Simulation summary

At the MACE-MPA-0 (machine-learned potential) level, Si2TiW (space group Pmn21) (remark: doubtful: it relaxed to a cell whose proportions differ from the given one's by over 8%) shows an average volume per atom of 14.4 A^3/atom. At the PBEsol+DMFT level, silicon on the platinum site in L12 Fe3Pt (space group Pm-3m) (1/8 substitution) shows a maximum dynamically screened moment of a d shell in the paramagnetic state of 1.905 μ_B and a largest equal-time local magnetic moment of any d shell of 2.454 μ_B. At the DFT (r2SCAN) level, the S5Sc4Se(010) surface (space group C2/m) (7.4 Å thin film) shows a surface formation energy of 0.71 J/m2. According to MACE-MPA-0 (machine-learned potential), a neutral interstitial carbon atom in AlCu6Mg (space group P-6m2) (24-site supercell, all Δμ = 0 relative to the elemental phases) has a formation energy E_f of 2.36 eV. According to r²SCAN+SOC, a neutral As interstitial in In6N5As (space group P31m) (36-atom cell, from the pure elements) has a formation energy E_f of 3.67 eV. According to DFT (r2SCAN), a thin (100)-oriented layer of Co3FeSc4 (parent-cubic {110} orientation, thickness of about 9 Å, with replacement of the outermost cobalt by nickel) (remark: doubtful) has a WF of 3.98 eV. At the r²SCAN+rVV10 level, tin on the boron site in B2GeMnO6 (space group R-3) (1/8 substitution) (remark: doubtful: the moment doesn't fit the electron count, so bands are partly filled on this k-mesh) shows a net μ_spin per cell of 20.11 μ_B and a maximum atom-resolved spin moment of 4.378 μ_B. According to hybrid DFT (HSE06), the CdPb4S5(001) surface (space group Immm) (10.3 Å thin film) has an ionisation energy of 4.54 eV. At the DFT (PBEsol) level, the MoRh(110) surface (space group P4/mmm) (11.5 Å thin film) shows a surface formation energy of 3.23 J/m2. According to PET-MAD-S 1.6 (machine-learned potential), the PbTe2(100) surface (space group I4/mcm) (3.4 Å thin film) has a surface formation energy of 0.39 J/m2. At the DFT (r2SCAN) level, CoMnNi6Pt (space group Cm) shows a computed band-gap energy of 0.00 eV. At the rev-vdW-DF2 level, a nanosheet of Hf2S3Se3Zr (space group P31m) (2 layers thick) shows a me* of 0.42 m_0.